Simulation summary

With a mean-field microkinetic model on r2SCAN+rVV10//rev-vdW-DF2 (worse than guessing on published processes), we obtain for rhodium thermal ALD on Rh(111), precursor RhF$_{6}$, second reactant NH$_{3}$, third reactant H$_{2}$ (doses: 10 Pa for 2 s then 100 Pa for 10 s then 100 Pa for 10 s, with 5 s purges) (remark: this model missed its lab check; saturation is unsure, as dense layers rebuild the surface; the slab's lower magnetic state isn't used; self-limited growth; the outcome rests on a by-product's vapour pressure, which is very unsure) a net number of Rh atoms deposited per unit area per cycle at 200 °C of 0.50 atoms/nm².

With a mean-field microkinetic model on optB88-vdW//rev-vdW-DF2 (worse than guessing on published processes), we obtain for the [RhCl(PF3)2]2/purge/Si3H8/purge sequence for thermal RhSi ALD on MnP-structured RhSi(011) with Si termination (cell axes b < a < c) (doses: 10 Pa for 2 s then 100 Pa for 10 s, with 5 s purges) (remark: this model missed its lab check; growth from the precursor alone may be false; some by-products' volatility is assumed; saturation is unsure, as dense layers rebuild the surface; no growth of RhSi, with solid SiP favoured; that may be false, as this functional puts deposition too far uphill) a net number of Rh atoms deposited per unit area per cycle at 200 °C of 0.056 atoms/nm² and a net number of Si atoms deposited per unit area per cycle at 200 °C of 0.074 atoms/nm².